Calculated properties

## acid hydrolysis of the Si–O bond in the SiO<sub>2</sub> cluster model Si(OH)<sub>3</sub>-OSiH<sub>3</sub> by aqueous H<sub>3</sub>O⁺, 2 additional explicit water molecules, 1 M etchant, associative mechanism
r2SCAN-D4/SMD//B3LYP-D4 results
remark: this method missed its lab check; probably too high, as the hydronium must stay beside the bond
ΔG<sub>RC</sub> relative to isolated reactants (T = 25 °C): 19.9 kJ mol⁻¹
Gibbs energy of activation for TS1 measured from the separated reactants (Si-O formation and H transfer, 25 °C): 79.0 kJ mol⁻¹
ΔG of the adduct intermediate with respect to the separate reactants at 25 °C: 73.9 kJ mol⁻¹
ΔG<sub>TS2</sub> (Si-O breaking + H transfer, T = 25 °C, relative to the free reactants): 79.3 kJ mol⁻¹
ΔG(separated reactants → product complex) at 25 °C: 44.8 kJ mol⁻¹

## splitting of chemisorbed Al(CH<sub>3</sub>)BrCl into adsorbed Al(CH<sub>3</sub>)Br and a chlorine adatom on Al-terminated Al<sub>3</sub>Ti(110)
r2SCAN+rVV10//rev-vdW-DF2 results
remark: this method puts whole depositions too far uphill
surface reaction energy ΔE, each adsorbate in its own cell: 0.21 eV

## Ta at the coincidence interface of Cu(111) with Ta-terminated WC-type TaN(0001), solute substitution for Cu at a distance of 1.1 Å from the interface plane, one solute per 0.66 nm², 4:3 surface-cell coincidence, 30° rotation, strain on TaN -0.6% and -0.6%
r2SCAN meta-GGA results
remark: not checked against measurements; an idealized interface, with no sites tried inside the TaN
solute segregation energy, referenced to a substitutional site in bulk Cu (negative values favour segregation): -0.20 eV

## rock-salt MgO supercell with 2 of its 16 Mg atoms replaced by Be, (111) epilayer at +1% biaxial strain, single SQS cell of P1 symmetry
DD-PBE0 on r2SCAN+rVV10 geometries results
remark: not checked against measurements
computed band-gap energy: 7.65 eV